Relaxed structures from a DFT study of Sn on In's site in InAlP2 (P-4m2)

They can include metastable forms and reference structures, such as a clean host or a free molecule. Learned potentials proposed many of the starting structures, and made any amorphous part.

A periodic cell (Al12In11P24Sn, charge +1), relaxed in r2SCAN with forces of up to 0.12 eV/Å left:
48
Lattice="-4.0164 -8.0328 -5.6938 4.0164 -8.0328 5.6938 -8.0328 4.0164 5.6938" pbc="T T T"
Al -6.038 -6.043 -2.834
P -6.005 -4.027 -1.558
P -2.01 -4.035 -1.553
P -2.007 -12.027 -1.545
P -6.006 -8.037 -1.537
P -2 -8.034 -1.53
In -4.011 -12.034 0.012
In -8.019 -8.035 0.007
In -4.006 -8.041 0.028
Sn -12.036 -4.014 0.008
In -7.987 -4.023 0.026
In -4.009 -4.03 0.011
P 0.006 -14.063 1.529
P 0.012 -2.001 1.524
P -4.01 -10.048 1.582
P 0.019 -10.037 1.574
P -8.009 -6.032 1.559
P -3.998 -6.028 1.564
P 0.026 -6.03 1.574
P -8.013 -2.005 1.551
P -4.011 -2.019 1.555
Al -6.025 -10.016 2.859
Al -1.994 -10.04 2.861
Al -10.006 -6.003 2.853
Al -6.002 -6.019 2.857
Al -1.991 -6.021 2.854
Al -10.009 -2.031 2.851
Al -6.014 -2.014 2.856
Al -2.017 -1.995 2.852
P -1.977 -8.029 4.149
P -1.979 -4.005 4.134
P -6.022 -12.046 4.182
P -5.997 -8.022 4.156
P 2.026 -8.03 4.181
P -6.01 -4.015 4.151
P -6.008 -0.007 4.15
In -8.014 -7.996 5.676
In -3.985 -8.028 5.699
In -0.01 -8.026 5.741
In -8.01 -4.017 5.703
In -3.992 -4.006 5.682
In -8.022 -0.039 5.676
P -4.004 -6.012 7.241
P -0.008 -6.002 7.266
P -3.999 -2.01 7.25
Al -5.996 -6.046 8.546
Al -2.021 -6.041 8.553
Al -5.992 -1.982 8.55

A periodic cell (Al12In11P24Sn, charge -1, atomic moments summing to 0.8 μB), relaxed in r2SCAN:
48
Lattice="-4.0164 -8.0328 -5.6938 4.0164 -8.0328 5.6938 -8.0328 4.0164 5.6938" pbc="T T T"
Al -2.004 -10.052 -2.836
Al -6.056 -6.005 -2.819
Al -2.006 -6.008 -2.824
P -2.006 -12.064 -1.556
P -6.028 -8.033 -1.563
P -2.003 -8.033 -1.563
P -6.038 -4.001 -1.539
P -2.008 -4.005 -1.54
In -8.029 -8.03 -0.003
In -4.011 -8.027 -0.013
In -8.031 -4.01 0.018
In -4.02 -4.012 0.003
P -4.005 -10.036 1.533
P -0.002 -10.036 1.547
P -4.021 -6.025 1.548
P 0 -6.031 1.546
P -0.022 -13.977 1.623
P -8.039 -6.029 1.555
P -0.015 -2.057 1.584
P -8.047 -1.995 1.56
P -4.027 -2.005 1.553
Al -6.007 -10.033 2.82
Al -2.009 -10.043 2.842
Al -6.028 -6.03 2.845
Al -2.01 -6.028 2.837
Al -6.033 -2.01 2.844
Al -2.03 -2.021 2.856
P -5.952 -12.061 4.062
P -6.025 -8.04 4.133
P -2.011 -8.036 4.126
P 1.991 -8.046 4.096
P -6.023 -4.02 4.13
P -2.017 -4.028 4.136
P -6.02 -0.003 4.133
Sn -7.996 -12.023 5.701
In -8.033 -8.02 5.688
In -4.012 -8.035 5.686
In 0.003 -8.042 5.679
In -8.025 -4.019 5.689
In -4.018 -4.02 5.695
In -0.003 -4.021 5.686
In -8.027 -0.013 5.686
P -4.014 -6.03 7.241
P 0.005 -6.036 7.225
P -4.012 -2.007 7.24
Al -6.023 -6.038 8.523
Al -1.991 -6.048 8.51
Al -6.022 -2.01 8.523

A periodic cell (Al12In11P24Sn, atomic moments summing to 0.4 μB), relaxed in r2SCAN with forces of up to 0.10 eV/Å left:
48
Lattice="-4.0164 -8.0328 -5.6938 4.0164 -8.0328 5.6938 -8.0328 4.0164 5.6938" pbc="T T T"
Al -6.022 -6.029 -2.821
P -1.997 -12.047 -1.554
P -1.991 -4.02 -1.557
P -6.006 -8.037 -1.541
P -1.995 -8.037 -1.548
P -6.005 -4.016 -1.547
In -3.998 -12.044 0.014
In -8.015 -8.031 0.009
In -3.996 -8.03 0.016
Sn -12.033 -4.016 0.012
In -8 -4.011 0.021
In -3.993 -4.021 0.006
P 0.005 -14.024 1.572
P -4 -10.039 1.569
P 0.009 -10.033 1.572
P -8.014 -6.022 1.561
P -3.998 -6.022 1.562
P 0.01 -6.025 1.569
P -8.015 -2.004 1.564
P -4.002 -2.012 1.56
P 0.006 -2.041 1.565
Al -6.017 -10.022 2.846
Al -1.993 -10.039 2.861
Al -10.016 -6.019 2.858
Al -6.004 -6.021 2.855
Al -1.994 -6.023 2.861
Al -10.016 -2.018 2.86
Al -6.009 -2.016 2.856
Al -2.009 -2.009 2.868
P -5.99 -12.045 4.135
P -6.011 -8.027 4.15
P -1.993 -8.031 4.149
P 1.991 -8.031 4.133
P -6.018 -4.018 4.148
P -6.003 -0.006 4.144
P -1.991 -4.017 4.152
In -8.019 -8.008 5.692
In -4.002 -8.028 5.702
In -0.004 -8.033 5.722
In -8.018 -4.014 5.71
In -4.008 -4.017 5.696
In -8.013 -0.024 5.685
P -4.001 -6.02 7.255
P 0.013 -6.019 7.265
P -4.002 -2.007 7.251
Al -6.004 -6.037 8.539
Al -2.005 -6.038 8.544
Al -6.005 -1.994 8.537

A periodic cell (Al12In11P24Sn, charge -1), relaxed in r2SCAN:
48
Lattice="-4.0164 -8.0328 -5.6938 4.0164 -8.0328 5.6938 -8.0328 4.0164 5.6938" pbc="T T T"
P -4.037 -5.927 -3.85
Al -2.072 -10.016 -2.89
Al -6.068 -6.005 -2.742
Al -1.999 -6.022 -2.741
P -2.066 -12.068 -1.61
P -2.01 -8.06 -1.524
P -6.052 -8.045 -1.515
P -6.047 -3.976 -1.5
P -1.972 -4 -1.517
In -0.072 -12.171 -0.001
In -4.025 -8.048 0.013
In -0.006 -8.031 0.025
In -4.002 -4.027 -0.007
In -8.026 -4.045 0.058
P -0.01 -1.753 1.414
P -4.028 -10.068 1.55
P -0.04 -10.091 1.491
P -0.03 -5.968 1.518
P -8.047 -6.065 1.583
P -4.042 -6.037 1.559
P -8.057 -2.025 1.591
P -4.035 -2.03 1.565
Al -2.015 -10.046 2.84
Al 1.954 -6.081 2.848
Al -2.024 -6.015 2.838
Al -1.981 -1.954 2.792
Al -6.024 -10.126 2.873
Al -6.041 -6.087 2.878
Al -6.037 -2.058 2.866
P 1.839 -8.151 4.034
P -5.886 -12.183 4.076
P -2.055 -8.032 4.125
P -2.003 -3.986 4.1
P -6.058 -8.11 4.164
P -6.032 -4.067 4.156
P -6.011 -0.055 4.152
Sn -8.055 -11.554 5.409
In -4.044 -8.066 5.697
In -0.047 -8.101 5.675
In -4.001 -4.041 5.684
In -0.014 -4.043 5.69
In -4.027 -0.056 5.74
In -8.009 0.134 5.72
P -4.006 -6.061 7.241
P 0.031 -6.08 7.211
P -4.034 -2.071 7.286
Al -6.073 -6.1 8.469
Al -1.959 -6.122 8.501

A periodic cell (Al12In11P24Sn, charge -1), relaxed in r2SCAN:
48
Lattice="-4.0164 -8.0328 -5.6938 4.0164 -8.0328 5.6938 -8.0328 4.0164 5.6938" pbc="T T T"
Al -1.996 -10.06 -2.804
Al -6.01 -6.003 -2.799
Al -1.993 -6.006 -2.801
P -1.982 -12.087 -1.552
P -1.986 -8.034 -1.553
P -6.002 -8.027 -1.535
P -6.016 -3.993 -1.524
P -1.968 -3.986 -1.543
In -3.991 -12.052 0.01
In 0.009 -12.078 0.012
In -8.014 -8.029 0.012
In -3.98 -8.009 0.006
In 0.007 -8.028 0.031
Sn -12.031 -4.01 0.014
In -8.032 -3.994 0.016
In -3.985 -4.01 0.001
P -0.003 -10.055 1.542
P -3.985 -10.024 1.54
P -0.009 -6.005 1.546
P -8.03 -6.012 1.567
P -4.009 -6.011 1.562
P -8.025 -1.999 1.582
P -3.996 -2.01 1.568
P 0.009 -13.964 1.667
P 0.005 -2.086 1.661
Al -5.995 -10.04 2.824
Al -1.988 -10.04 2.852
Al -6.016 -6.027 2.859
Al -2 -6.029 2.858
Al -6.006 -2.007 2.859
Al -2.001 -2.023 2.897
P 1.933 -8.039 4.039
P -5.927 -12.054 4.051
P -6.021 -8.043 4.143
P -1.999 -8.037 4.148
P -6.03 -4.018 4.146
P -6.008 0.005 4.149
P -2.007 -4.037 4.166
In 0.03 -8.05 5.688
In -4.007 -8.03 5.697
In -4.021 -4.036 5.705
In -8.012 0.033 5.71
P 0.04 -6.043 7.24
P -4 -2.014 7.242
P -3.996 -6.03 7.26
Al -6.022 -6.028 8.517
Al -1.971 -6.034 8.52
Al -6.025 -2.016 8.51

A periodic cell (Al24In23P48Sn, charge +1), relaxed in r2SCAN:
96
Lattice="0 8.0328 11.3876 8.0328 -12.0491 0 8.0328 12.0491 0" pbc="T T T"
Sn 8.031 -12.048 -0.001
In 4.024 -4.024 0
In 12.039 -4.024 0
In 4.049 0.002 0.031
In 8.032 0.005 0.008
In 12.014 0.002 0.031
In 4.023 4.025 0.002
In 8.031 4.02 0.003
In 12.041 4.026 0.002
P 8.029 -10.045 1.532
P 8.03 -6.032 1.548
P 8.03 -2.011 1.546
P 8.03 10.045 1.53
P 4.022 -2.016 1.55
P 12.037 -2.016 1.551
P 4.022 2.018 1.553
P 8.03 2.015 1.555
P 12.037 2.017 1.553
P 4.012 6.025 1.554
P 8.029 6.034 1.553
P 12.046 6.025 1.554
Al 6.021 -6.028 2.844
Al 10.036 -6.029 2.845
Al 6.018 6.03 2.847
Al 10.038 6.03 2.848
Al 6.03 -2.01 2.851
Al 10.028 -2.011 2.852
Al 2.03 1.995 2.855
Al 6.027 2.013 2.858
Al 10.031 2.013 2.859
Al 14.026 1.995 2.857
Al 5.994 10.054 2.852
Al 10.063 10.054 2.853
P 6.023 -4.021 4.14
P 10.041 -4.022 4.14
P 6.022 -0.002 4.143
P 10.04 -0.003 4.144
P 1.999 4.009 4.134
P 6.023 4.026 4.145
P 10.04 4.026 4.145
P 14.062 4.009 4.133
P 6.033 8.045 4.134
P 10.032 8.044 4.134
P 2.009 -0.002 4.151
P 14.054 -0.004 4.152
In 8.031 -4.016 5.686
In 4.027 0 5.705
In 8.031 0.008 5.692
In 12.036 0 5.706
In 4.011 4.017 5.693
In 8.031 4.021 5.697
In 12.051 4.017 5.693
In 4.016 8.037 5.686
In 8.032 8.036 5.699
In 12.047 8.037 5.686
In 8.032 12.049 5.704
In 8.03 16.059 5.693
P 8.03 -6.022 7.24
P 8.03 -2.011 7.24
P 4.011 2.012 7.245
P 8.03 2.009 7.243
P 12.048 2.012 7.246
P 4.007 6.033 7.246
P 8.03 6.028 7.245
P 12.053 6.033 7.247
P 8.031 10.04 7.247
P 8.031 14.06 7.246
P 4.01 10.031 7.254
P 12.051 10.032 7.254
Al 6.031 -1.982 8.534
Al 10.027 -1.983 8.534
Al 6.021 2.016 8.535
Al 10.036 2.017 8.535
Al 1.995 6.003 8.534
Al 6.02 6.024 8.54
Al 10.037 6.024 8.54
Al 14.062 6.003 8.534
Al 6.023 10.044 8.544
Al 10.037 10.045 8.545
Al 6.021 14.051 8.538
Al 10.037 14.051 8.54
P 6.015 0.008 9.836
P 10.049 0.007 9.835
P 2.015 4.012 9.836
P 6.023 4.018 9.833
P 10.04 4.018 9.834
P 14.047 4.011 9.835
P 6.021 8.033 9.834
P 10.042 8.033 9.834
P 6.024 12.05 9.838
P 10.039 12.05 9.839
P 2.011 8.035 9.858
P 14.053 8.035 9.859
In 8.032 0.027 11.359
In 8.031 4.016 11.384
In 8.03 16.04 11.359

A periodic cell (Al24In23P48Sn, atomic moments summing to 0.5 μB), relaxed in r2SCAN:
96
Lattice="0 8.0328 11.3876 8.0328 -12.0491 0 8.0328 12.0491 0" pbc="T T T"
In 4.017 -4.019 0
In 8.036 -4.017 0.001
In 12.045 -4.021 -0.001
Sn 0.058 0.01 0.014
In 8.035 0.002 0.007
In 12.05 0 0.02
In 8.035 4.016 0
In 12.046 4.019 0
P 4.003 -2.007 1.547
P 4.001 2.005 1.548
P 8.033 6.027 1.548
P 8.008 -9.981 1.606
P 8.036 -6.027 1.551
P 8.027 -2.01 1.551
P 12.039 -2.017 1.554
P 8.028 2.008 1.55
P 12.041 2.015 1.555
P 4.015 6.022 1.551
P 12.049 6.023 1.551
P 8.006 9.992 1.589
Al 6.024 -6.028 2.846
Al 10.041 -6.026 2.849
Al 6.017 -2.008 2.843
Al 6.017 2.004 2.838
Al 6.024 6.028 2.846
Al 10.039 6.025 2.846
Al 10.031 -2.011 2.852
Al 2.008 2.015 2.865
Al 10.032 2.008 2.851
Al 14.029 2.02 2.87
Al 5.997 10.033 2.865
Al 10.039 10.036 2.857
P 6.024 -4.017 4.136
P 10.043 -4.02 4.147
P 2.011 -0.001 4.142
P 6.021 -0.001 4.137
P 10.045 -0.001 4.142
P 14.058 0.001 4.136
P 2.017 4.018 4.146
P 6.034 4.012 4.127
P 10.039 4.018 4.14
P 10.043 8.031 4.143
P 14.04 4.022 4.151
P 6.014 8.03 4.15
In 8.029 -8.037 5.682
In 8.032 -4.019 5.692
In 4.021 0.001 5.698
In 8.032 0.005 5.687
In 12.057 0.008 5.693
In 4.033 4.013 5.686
In 8.032 4.019 5.694
In 12.039 4.027 5.707
In 4.013 8.023 5.713
In 8.03 8.032 5.693
In 12.053 8.028 5.693
In 8.031 12.049 5.693
P 8.027 -6.033 7.237
P 8.029 -2.006 7.235
P 4.014 2.009 7.247
P 8.029 2.009 7.243
P 12.043 2.012 7.249
P 4.021 6.005 7.245
P 8.031 6.026 7.247
P 4.023 10.05 7.235
P 8.031 10.039 7.242
P 12.05 10.034 7.245
P 8.029 14.058 7.241
P 12.051 6.034 7.261
Al 6.026 -2.005 8.533
Al 10.048 -1.992 8.503
Al 6.021 2.006 8.54
Al 10.035 2.008 8.541
Al 2.011 5.998 8.506
Al 6.023 6.022 8.544
Al 10.038 6.03 8.546
Al 14.06 6.015 8.54
Al 6.022 10.041 8.54
Al 10.039 10.041 8.539
Al 6.019 14.054 8.537
Al 10.037 14.055 8.537
P 2.069 8.027 9.738
P 6.022 -0.006 9.834
P 10.042 -0.007 9.83
P 2.009 4.014 9.832
P 6.024 4.013 9.836
P 10.041 4.017 9.831
P 14.053 4.013 9.834
P 6.031 8.033 9.838
P 10.048 8.037 9.844
P 14.056 8.028 9.834
P 6.024 12.047 9.834
P 10.042 12.048 9.832
In 8.032 0.012 11.38
In 4.017 8.033 11.38
In 4.016 12.049 11.386
In 8.029 16.054 11.376

A periodic cell (Al24In23P48Sn, charge -1), relaxed in r2SCAN:
96
Lattice="0 8.0328 11.3876 8.0328 -12.0491 0 8.0328 12.0491 0" pbc="T T T"
In 8.027 -8.013 0.011
In 8.04 -4.009 0.015
In 12.054 -4.017 0.011
In 12.18 -0.001 0.017
In 8.043 4.003 0.008
In 12.053 4.016 0.006
In 8.026 8.007 0.015
Sn 0.384 -0.006 0.203
P 3.969 -1.991 1.518
P 3.975 1.981 1.512
P 4.02 6.015 1.55
P 12.051 6.027 1.55
P 8.043 -6.013 1.564
P 8.016 -1.999 1.56
P 12.024 -2.013 1.563
P 8.027 1.994 1.554
P 12.027 2.013 1.558
P 8.047 6.004 1.561
P 7.945 -9.908 1.658
P 7.936 9.898 1.667
Al 5.982 -2.003 2.824
Al 1.974 2.019 2.841
Al 5.992 1.989 2.808
Al 6.027 6.024 2.85
Al 9.999 10.013 2.848
Al 6.022 -6.023 2.854
Al 10.049 -6.022 2.861
Al 10.022 -2.01 2.86
Al 10.03 2.012 2.858
Al 14.001 2.057 2.885
Al 10.05 6.017 2.862
Al 5.961 9.99 2.9
P 6.016 -4.006 4.134
P 1.999 -0.01 4.125
P 6 -0.002 4.126
P 10.043 0.005 4.146
P 14.062 0.008 4.116
P 2.024 4.015 4.149
P 6.044 3.991 4.106
P 10.051 -4.017 4.163
P 10.06 4.018 4.167
P 14.017 4.044 4.186
P 5.987 7.999 4.195
P 10.06 8.018 4.168
In 8.029 -8.035 5.681
In 8.03 -4.015 5.694
In 4.003 -0.025 5.701
In 8.015 0.007 5.673
In 12.079 0.033 5.675
In 4.052 3.981 5.666
In 8.035 4.016 5.692
In 8.032 8.024 5.697
In 12.065 8.028 5.723
In 8.027 12.042 5.686
In 12.047 4.062 5.768
In 4 8.006 5.768
P 8.035 -6.035 7.229
P 8.034 -1.993 7.222
P 4.008 1.99 7.245
P 8.02 2.006 7.242
P 4.066 5.95 7.233
P 8.068 10.036 7.245
P 4.068 10.088 7.212
P 8.023 14.054 7.238
P 12.038 2.016 7.261
P 8.067 6.019 7.254
P 12.097 6.059 7.322
P 12.1 10.028 7.281
Al 10.082 -1.978 8.445
Al 6.016 2.001 8.543
Al 10.028 2.005 8.547
Al 2.045 5.989 8.455
Al 6.057 6.015 8.544
Al 6.055 10.043 8.532
Al 6.02 14.057 8.545
Al 10.03 14.055 8.54
Al 6.088 -2.043 8.599
Al 10.07 6.037 8.57
Al 14.126 6.062 8.614
Al 10.076 10.03 8.553
P 2.156 8.034 9.538
P 6.029 -0.003 9.841
P 10.031 -0.01 9.826
P 1.994 4.018 9.828
P 6.032 4.008 9.844
P 10.045 4.013 9.843
P 14.062 4.014 9.844
P 6.078 8.032 9.825
P 6.034 12.046 9.84
P 10.047 12.046 9.835
P 10.118 8.036 9.874
P 14.287 8.036 9.974
In 3.994 8.027 11.296
In 4.007 4.018 11.379
In 8.079 8.032 11.384
In 4.01 12.041 11.377

A periodic cell (Al12In11P24Sn, net moment 1 μB), relaxed in HSE06:
48
Lattice="-4.0164 -8.0328 -5.6938 4.0164 -8.0328 5.6938 -8.0328 4.0164 5.6938" pbc="T T T"
Al -6.019 -6.02 -2.815
Al -1.993 -6.024 -2.826
P -1.98 -4.008 -1.551
P -1.991 -12.064 -1.55
P -6.002 -8.033 -1.529
P -1.98 -8.033 -1.541
P -6.014 -4.012 -1.53
In -3.998 -12.042 0.007
In -8.017 -8.031 0.007
In -3.984 -8.026 0.009
In 0.017 -8.034 0.025
Sn -12.031 -4.013 0.019
In -8.02 -4.003 0.022
In -3.989 -4.019 -0.002
P -4.013 -6.018 1.55
P 0.004 -14.007 1.593
P -3.994 -10.034 1.553
P 0.01 -10.043 1.563
P -8.02 -6.02 1.555
P 0.005 -6.02 1.558
P -8.023 -1.996 1.565
P -3.997 -2.021 1.558
P 0.014 -2.048 1.586
Al -6.007 -10.037 2.84
Al -1.992 -10.04 2.861
Al -10.018 -6.027 2.87
Al -6.013 -6.024 2.861
Al -2.005 -6.024 2.851
Al -6.008 -2.005 2.855
Al -1.999 -2.011 2.873
P -5.983 -12.055 4.12
P 1.99 -8.031 4.116
P -6.023 -4.012 4.15
P -6.016 -8.039 4.151
P -1.988 -8.029 4.152
P -1.997 -4.023 4.155
P -6.012 0.003 4.153
In -8.021 -8.023 5.695
In -4 -8.032 5.693
In 0.013 -8.045 5.71
In -4.012 -4.028 5.694
In -8.017 -0.003 5.695
P -3.998 -6.03 7.246
P 0.024 -6.026 7.241
P -3.996 -2.015 7.235
Al -6.004 -6.027 8.536
Al -1.989 -6.036 8.531
Al -6.007 -2.007 8.524

A periodic cell (Al12In11P24Sn, charge -1, net moment 2 μB), relaxed in HSE06:
48
Lattice="-4.0164 -8.0328 -5.6938 4.0164 -8.0328 5.6938 -8.0328 4.0164 5.6938" pbc="T T T"
Al -2.006 -10.05 -2.838
Al -6.057 -6.006 -2.82
Al -2.008 -6.007 -2.825
P -2.01 -12.062 -1.551
P -6.025 -8.032 -1.554
P -2.002 -8.031 -1.558
P -6.039 -4.001 -1.536
P -2.007 -4.005 -1.534
In -0.004 -12.043 -0.007
In -8.03 -8.032 -0.002
In -4.009 -8.027 -0.013
In -8.034 -4.009 0.015
In -4.021 -4.016 0
P -4.01 -10.036 1.527
P 0.001 -10.04 1.541
P -8.04 -6.027 1.547
P -4.022 -6.027 1.545
P 0.005 -6.028 1.544
P -4.026 -2.011 1.548
P -0.024 -13.979 1.62
P -8.05 -1.995 1.552
P -0.011 -2.041 1.569
Al -6.011 -10.039 2.824
Al -2.01 -10.042 2.838
Al -6.03 -6.032 2.847
Al -2.009 -6.026 2.838
Al -6.035 -2.008 2.843
Al -2.025 -2.016 2.85
P -5.952 -12.068 4.066
P -6.025 -8.043 4.14
P -2.008 -8.036 4.132
P 1.998 -8.05 4.112
P -6.027 -4.019 4.135
P -2.019 -4.022 4.138
P -6.023 -0.003 4.142
Sn -7.989 -12.013 5.699
In -4.011 -8.034 5.684
In 0.007 -8.045 5.679
In -8.027 -4.018 5.692
In -4.02 -4.024 5.692
In -0.007 -4.019 5.685
In -8.03 -0.006 5.69
P -4.014 -6.032 7.236
P 0.005 -6.036 7.216
P -4.014 -2.013 7.233
Al -1.989 -6.051 8.51
Al -6.022 -6.038 8.527
Al -6.019 -2.015 8.531

A periodic cell (Al12In11P24Sn, charge -1), relaxed in HSE06:
48
Lattice="-4.0164 -8.0328 -5.6938 4.0164 -8.0328 5.6938 -8.0328 4.0164 5.6938" pbc="T T T"
Al -2.012 -10.063 -2.815
Al -6.009 -6.004 -2.81
Al -2.002 -6 -2.807
P -1.995 -12.088 -1.555
P -1.997 -8.033 -1.558
P -6.009 -8.031 -1.539
P -6.028 -3.996 -1.526
P -1.979 -3.979 -1.544
Sn -0.007 -16.057 0.003
In -4.003 -12.061 0.001
In -0.005 -12.084 0.001
In -3.99 -8.018 -0.001
In -0.009 -8.029 0.023
In -8.053 -3.995 -0.005
In -3.997 -4.009 -0.011
P -0.019 -10.058 1.523
P -3.998 -10.035 1.528
P -8.052 -6.016 1.538
P -4.024 -6.013 1.547
P -0.029 -6.004 1.527
P -0.002 -2.091 1.647
P -8.041 -1.997 1.554
P -4.003 -2.009 1.556
P 0.01 -13.964 1.662
Al -6.017 -10.048 2.808
Al -2 -10.044 2.841
Al -6.041 -6.024 2.838
Al -2.014 -6.026 2.849
Al -6.025 -2.009 2.838
Al -2.003 -2.029 2.886
P -5.955 -12.055 4.043
P 1.918 -8.04 4.016
P -6.039 -8.042 4.129
P -2.013 -8.038 4.138
P -6.045 -4.017 4.138
P -6.017 0.006 4.132
P -2.022 -4.038 4.169
In 0.017 -8.051 5.673
In -4.026 -8.032 5.675
In -4.042 -4.037 5.689
In -8.017 0.035 5.693
In -4.011 0.002 5.686
P -4.011 -6.035 7.238
P 0.04 -6.048 7.226
P -4.022 -2.013 7.221
Al -6.036 -6.026 8.502
Al -1.983 -6.027 8.498
Al -6.047 -2.016 8.499

A periodic cell (Al12In11P24Sn, charge -1), relaxed in DD-RSH-CAM:
48
Lattice="-4.0164 -8.0328 -5.6938 4.0164 -8.0328 5.6938 -8.0328 4.0164 5.6938" pbc="T T T"
Al -2.048 -10.03 -2.876
Al -2.053 -6.009 -2.874
Al -6.106 -5.985 -2.818
P -1.998 -12.047 -1.569
P -6.043 -8.028 -1.562
P -2.008 -8.015 -1.574
P -2.008 -4.01 -1.554
P -6.044 -3.996 -1.519
In -3.999 -12.048 -0.003
In -4.012 -8.014 -0.025
In -0.013 -8.025 0.018
In -0.018 -4.06 0.005
In -8.107 -4.008 -0.02
In -4.01 -4.012 0.003
Sn -11.286 -4.005 0.508
P -3.983 -10.019 1.528
P -8.049 -6.023 1.54
P -8.068 -2.002 1.538
P -4.059 -1.998 1.546
P -0.107 -13.921 1.612
P 0.04 -10.017 1.589
P -4.008 -6.025 1.56
P 0.042 -6.042 1.601
P -0.108 -2.116 1.609
Al -6.022 -10.031 2.768
Al -6.035 -6.033 2.836
Al -6.062 -2 2.835
Al -1.984 -10.038 2.851
Al 2.048 -9.966 2.942
Al 2.057 -6.107 2.946
Al -1.99 -6.035 2.856
Al -2.096 -2.04 2.878
P -5.993 -12.066 3.931
P -6.017 -8.049 4.12
P -6.048 -4.016 4.127
P -6.047 0.007 4.131
P -1.939 -8.038 4.153
P -2.03 -4.037 4.171
P 2.323 -8.041 4.325
In 0.163 -8.047 5.636
In -8.035 -7.978 5.683
In -3.987 -8.046 5.662
In -4.045 -4.032 5.702
In -4.035 0.005 5.684
P -4.06 -6.053 7.222
P -0.014 -6.05 7.206
P -4.04 -2.004 7.225
Al -2.034 -6.058 8.455

A periodic cell (Al12In11P24Sn, net moment 1 μB), relaxed in DD-RSH-CAM:
48
Lattice="-4.0164 -8.0328 -5.6938 4.0164 -8.0328 5.6938 -8.0328 4.0164 5.6938" pbc="T T T"
Al -6.014 -6.029 -2.824
P -1.996 -12.047 -1.558
P -1.993 -4.017 -1.556
P -5.999 -8.034 -1.539
P -1.995 -8.033 -1.543
P -6.01 -4.016 -1.549
In -4 -12.046 0.009
In -8.011 -8.036 0.008
In -3.993 -8.029 0.02
In 0.014 -8.031 0.022
Sn -12.032 -4.014 0.012
In -8.008 -4.008 0.023
In -3.999 -4.022 0.003
P 0.01 -14.036 1.568
P -4 -10.044 1.567
P 0.018 -10.04 1.572
P -8.022 -6.026 1.559
P -4.002 -6.021 1.563
P 0.014 -6.021 1.57
P -8.018 -2.001 1.564
P -4.003 -2.015 1.559
P 0.007 -2.026 1.56
Al -6.017 -10.032 2.844
Al -1.991 -10.04 2.857
Al -10.023 -6.015 2.859
Al -6.011 -6.023 2.853
Al -1.995 -6.024 2.857
Al -10.02 -2.016 2.862
Al -6.009 -2.013 2.858
Al -2.004 -2.004 2.864
P -6.001 -12.047 4.141
P -6.012 -8.033 4.145
P -1.987 -8.033 4.148
P 2.007 -8.034 4.137
P -6.023 -4.019 4.148
P -1.987 -4.015 4.142
P -6.001 -0.002 4.147
In -8.019 -8.017 5.69
In -4.001 -8.028 5.696
In 0.005 -8.036 5.718
In -4.007 -4.022 5.686
In -8.016 -0.013 5.685
P -3.997 -6.02 7.249
P -4.003 -2.017 7.246
P 0.017 -6.021 7.263
Al -5.997 -6.032 8.542
Al -2.001 -6.033 8.544
Al -6.002 -2.001 8.54

A periodic cell (Al12In11P24Sn, charge -1, net moment 2 μB), relaxed in DD-RSH-CAM:
48
Lattice="-4.0164 -8.0328 -5.6938 4.0164 -8.0328 5.6938 -8.0328 4.0164 5.6938" pbc="T T T"
Al -2.008 -10.048 -2.84
Al -6.058 -6.007 -2.82
Al -2.011 -6.008 -2.826
P -2.011 -12.06 -1.558
P -6.024 -8.033 -1.56
P -2.002 -8.03 -1.564
P -6.04 -4.001 -1.542
P -2.008 -4.006 -1.54
In -0.004 -12.043 -0.007
In -8.029 -8.032 -0.002
In -4.008 -8.028 -0.012
In -8.035 -4.009 0.015
In -4.021 -4.016 0
P -4.011 -10.037 1.534
P 0.003 -10.04 1.548
P -0.027 -13.985 1.621
P -8.041 -6.027 1.552
P -4.023 -6.027 1.551
P 0.006 -6.028 1.551
P -8.051 -1.995 1.557
P -4.027 -2.011 1.553
P -0.012 -2.034 1.567
Al -6.012 -10.04 2.826
Al -2.01 -10.042 2.838
Al -6.03 -6.032 2.848
Al -2.009 -6.026 2.838
Al -6.036 -2.008 2.844
Al -2.024 -2.015 2.848
P -5.957 -12.069 4.064
P -6.024 -8.043 4.135
P -2.006 -8.036 4.126
P 2.006 -8.05 4.113
P -6.027 -4.019 4.129
P -2.019 -4.021 4.131
P -6.023 -0.004 4.137
Sn -7.986 -12.011 5.698
In -4.009 -8.034 5.684
In 0.009 -8.045 5.679
In -8.027 -4.018 5.692
In -4.019 -4.025 5.691
In -0.007 -4.019 5.684
In -8.03 -0.006 5.689
P -4.013 -6.032 7.242
P 0.004 -6.036 7.222
P -4.014 -2.014 7.239
Al -1.989 -6.051 8.512
Al -6.02 -6.037 8.53
Al -6.018 -2.016 8.534

A periodic cell (Al12In11P24Sn, charge +1), relaxed in HSE06:
48
Lattice="-4.0164 -8.0328 -5.6938 4.0164 -8.0328 5.6938 -8.0328 4.0164 5.6938" pbc="T T T"
Al -6.038 -6.043 -2.834
P -6.005 -4.027 -1.558
P -2.01 -4.035 -1.553
P -2.007 -12.027 -1.545
P -6.006 -8.037 -1.537
P -2 -8.034 -1.53
In -4.011 -12.034 0.012
In -8.019 -8.035 0.007
In -4.006 -8.041 0.028
Sn -12.036 -4.014 0.008
In -7.987 -4.023 0.026
In -4.009 -4.03 0.011
P 0.006 -14.063 1.529
P 0.012 -2.001 1.524
P -4.01 -10.048 1.582
P 0.019 -10.037 1.574
P -8.009 -6.032 1.559
P -3.998 -6.028 1.564
P 0.026 -6.03 1.574
P -8.013 -2.005 1.551
P -4.011 -2.019 1.555
Al -6.025 -10.016 2.859
Al -1.994 -10.04 2.861
Al -10.006 -6.003 2.853
Al -6.002 -6.019 2.857
Al -1.991 -6.021 2.854
Al -10.009 -2.031 2.851
Al -6.014 -2.014 2.856
Al -2.017 -1.995 2.852
P -1.977 -8.029 4.149
P -1.979 -4.005 4.134
P -6.022 -12.046 4.182
P -5.997 -8.022 4.156
P 2.026 -8.03 4.181
P -6.01 -4.015 4.151
P -6.008 -0.007 4.15
In -8.014 -7.996 5.676
In -3.985 -8.028 5.699
In -0.01 -8.026 5.741
In -8.01 -4.017 5.703
In -3.992 -4.006 5.682
In -8.022 -0.039 5.676
P -4.004 -6.012 7.241
P -0.008 -6.002 7.266
P -3.999 -2.01 7.25
Al -5.996 -6.046 8.546
Al -2.021 -6.041 8.553
Al -5.992 -1.982 8.55
